Computed values

At the r²SCAN level, Fe10CoPt (P-1) shows a magnetic moment per atom of 2.47 Bohr magnetons per atom.

According to GGA-PBEsol, Mn3CoGa4 (#123) (biaxially strained by -1% in the (110) plane) has a magnetic moment per atom of 0.88 Bohr magnetons per atom.